Simulation summary

Within B3LYP-D4/C-PCM, intermediate 1 for Si-N cleavage of Si(NH2)3-NHSiH3 (Si3N4 cluster model) by NH3 in aqueous solution (3 further explicit waters, etchant at 1 mol/L, associative path; at this point: adduct) is found to have an interatomic distance r(Si-N) for the bond to the departing group of 1.752 Å. the reaction CH2NH2* → CH2NH* + H* on Al/Ir-terminated IrAl(110) was studied in harmonic transition-state theory on r²SCAN+rVV10//rev-vdW-DF2 (remark: the same calculation in rev-vdW-DF2 missed its lab check on barriers), where its log10 of the forward rate coefficient in s⁻¹ at 200 °C equals 4.2, its log10 of the forward rate coefficient in s⁻¹ at 300 °C equals 5.7, its log10 of the forward rate coefficient in s⁻¹ at 400 °C equals 6.8 and its log10 of the reverse rate constant in s⁻¹ at 300 °C, per site at unit coverages equals 1.9.